Simulation summary

Crystal  Case  Functional  Remark  Result
CHCCH on Si-precovered (16.1 nm⁻²), Si-terminated CoSi2(111)  A = 1.12 nm²  rev-vdW-DF2  -  net atoms-in-molecules (AIM) charge of the adsorbate -1.28 e; change in surface work function after adsorption -0.31 eV; top harmonic vibrational frequency of the adsorbed species 3048 cm^-1
Co(0001) with adsorbed BF3 and no other surface species or termination layer  molecularly adsorbed at 1.19 per nm²  r2SCAN+rVV10  -  net QTAIM charge of the adsorbate -0.09 e; Φ(with adsorbate) − Φ(without adsorbate) -0.10 eV; absolute net spin population of the adsorbate from Hirshfeld analysis 0.05 μ_B
AlCl2 adsorbed on the Al/Ni-terminated NiAl(110) surface  -  rev-vdW-DF2  -  net atoms-in-molecules (AIM) charge of the adsorbate 0.25 e; adsorbate-induced work function change, one adsorbate per 0.94 nm² 0.45 eV; top harmonic vibrational frequency of the adsorbed species 516 cm^-1
adsorbed SiClI on the silicon-terminated (210) surface of HfSi (indexed with b < c < a)  -  rev-vdW-DF2  -  net atoms-in-molecules (AIM) charge of the adsorbate -0.69 e; adsorbate-induced work function change, one adsorbate per 1.07 nm² 0.10 eV; top harmonic vibrational frequency of the adsorbed species 335 cm^-1
SiH3SiH* on Si-terminated TiSi2(021) (C49 phase, cell with a < c < b)  -  rev-vdW-DF2  -  net atoms-in-molecules (AIM) charge of the adsorbate -0.45 e; adsorbate-induced work function change, one adsorbate per 1.36 nm² -0.17 eV; top harmonic vibrational frequency of the adsorbed species 2090 cm^-1
PH3 on the (111) face of fluorinated bixbyite In2O3 with 3.4 bridging F/nm²  molecularly adsorbed at 0.56 per nm²  r2SCAN+rVV10  -  net QTAIM charge of the adsorbate 0.17 e; VL shift upon adsorption -0.43 eV
Cu(acac) adsorbed on Al-terminated θ-CuAl2(001) precovered with 10.9 O per nm²  1.83 nm² cell, acac: acetylacetonate  rev-vdW-DF2  the surface itself rearranges; a bond is so stretched that an adsorbate may be little more than its pieces; the layer rearranges into a higher form than its reference, and a lower one may exist; an adsorbed state may be short-lived; the layer has a lower arrangement that the search missed  net atoms-in-molecules (AIM) charge of the adsorbate -3.37 e; change in surface work function after adsorption -0.19 eV; top harmonic vibrational frequency of the adsorbed species 3040 cm^-1
CH3C(CH2)CH2 adsorbed on Ru(10-11)  -  rev-vdW-DF2  -  net atoms-in-molecules (AIM) charge of the adsorbate -0.43 e; adsorbate-induced work function change, one adsorbate per 0.93 nm² -0.92 eV; top harmonic vibrational frequency of the adsorbed species 3022 cm^-1
BuNH2 adsorbed on 4H-SiC(0001), with one OH on each top Si atom  coverage 1.02 per nm², intact  r2SCAN+rVV10  an idealized termination  net QTAIM charge of the adsorbate 0.10 e; VL shift upon adsorption -0.59 eV
MoCp(CO)3 adsorbed on Mo(110)  -  rev-vdW-DF2  -  net atoms-in-molecules (AIM) charge of the adsorbate -2.78 e; adsorbate-induced work function change, one adsorbate per 1.75 nm² -0.46 eV; top harmonic vibrational frequency of the adsorbed species 3160 cm^-1
TiCp(NH)Cl3 adsorbed on N/Ti-terminated TiN(100)  -  rev-vdW-DF2  -  net atoms-in-molecules (AIM) charge of the adsorbate -1.33 e; adsorbate-induced work function change, one adsorbate per 1.34 nm² 0.43 eV; top harmonic vibrational frequency of the adsorbed species 3403 cm^-1
Ta(NH2)(HF) on N-terminated ε-TaN(10-11)  -  rev-vdW-DF2  some starts fell apart, so it may be short-lived  net atoms-in-molecules (AIM) charge of the adsorbate 0.66 e; adsorbate-induced work function change, one adsorbate per 1.12 nm² -0.32 eV; top harmonic vibrational frequency of the adsorbed species 3439 cm^-1
HCHO adsorbed on Si(111), with one H on each top Si atom  coverage 0.87 per nm², intact  r2SCAN+rVV10  -  net QTAIM charge of the adsorbate -0.02 e; VL shift upon adsorption -0.07 eV
OH/NiSi(010), clean surface, Pnma setting (b shortest)  molecularly adsorbed at 0.89 per nm²  r2SCAN+rVV10  the thin slab distorts; the surface is metastable, as it has a lower form  net QTAIM charge of the adsorbate -0.84 e; Φ(with adsorbate) − Φ(without adsorbate) 0.07 eV; absolute net spin population of the adsorbate from Hirshfeld analysis 0.00 μ_B
atomic Cl adsorbed on α-cristobalite SiO2(101) with 4.9 NH2 per nm²  coverage 0.61 per nm²  r2SCAN+rVV10  the surface is metastable, as it has a lower form  net QTAIM charge of the adsorbate -0.39 e; VL shift upon adsorption 0.52 eV; absolute net spin population of the adsorbate from Hirshfeld analysis 0.57 μ_B
CCC adsorbed on Ni(111)  -  rev-vdW-DF2  -  net atoms-in-molecules (AIM) charge of the adsorbate -0.97 e; adsorbate-induced work function change, one adsorbate per 0.85 nm² 0.06 eV; top harmonic vibrational frequency of the adsorbed species 1494 cm^-1
toluene adsorbed on hydroxylated α-Al2O3(0001), with 15.3 bridging OH per nm²  molecularly adsorbed at 0.73 per nm²  r2SCAN+rVV10  -  net QTAIM charge of the adsorbate 0.03 e; VL shift upon adsorption 0.09 eV
HCOOH on Ge(100)-(2×1) with each dimer atom capped by a single H  molecularly adsorbed at 0.78 per nm²  r2SCAN+rVV10  -  net QTAIM charge of the adsorbate -0.05 e; VL shift upon adsorption -0.17 eV
ClF3 on hydroxylated monoclinic HfO2(-111) with 2.3 terminal and 2.3 bridging OH per nm²  molecularly adsorbed at 0.76 per nm²  r2SCAN+rVV10  partly dissociated, with a bond stretched by over 18%; at best metastable, as a reacted form is lower in r2SCAN+rVV10  net QTAIM charge of the adsorbate -0.46 e; VL shift upon adsorption 0.47 eV
SiICH3 adsorbed on Si-terminated TiSi(210) (axes b < c < a)  -  rev-vdW-DF2  some starts fell apart, so it may be short-lived  net atoms-in-molecules (AIM) charge of the adsorbate -0.36 e; adsorbate-induced work function change, one adsorbate per 0.97 nm² -0.23 eV; top harmonic vibrational frequency of the adsorbed species 3035 cm^-1
CHOH on the Ru/Si-terminated CsCl-type RuSi(110) surface  -  rev-vdW-DF2  -  net atoms-in-molecules (AIM) charge of the adsorbate -0.01 e; adsorbate-induced work function change, one adsorbate per 0.97 nm² -0.23 eV; top harmonic vibrational frequency of the adsorbed species 3260 cm^-1
IrI(ads) on Ir(111)  -  rev-vdW-DF2  -  net atoms-in-molecules (AIM) charge of the adsorbate -0.09 e; adsorbate-induced work function change, one adsorbate per 1.03 nm² -0.26 eV; top harmonic vibrational frequency of the adsorbed species 232 cm^-1
Si2Cl6/β-Ga2O3(010) (clean surface)  molecularly adsorbed at 0.73 per nm²  r2SCAN+rVV10  partly dissociated, with a bond stretched by over 18%; the surface is metastable, as it has a lower form; at best metastable, as a reacted form is lower in r2SCAN+rVV10  net QTAIM charge of the adsorbate 0.37 e; VL shift upon adsorption 0.54 eV
WH2Cp adsorbed on W(110)  -  rev-vdW-DF2  -  net atoms-in-molecules (AIM) charge of the adsorbate -0.34 e; adsorbate-induced work function change, one adsorbate per 1.14 nm² -0.86 eV; top harmonic vibrational frequency of the adsorbed species 3157 cm^-1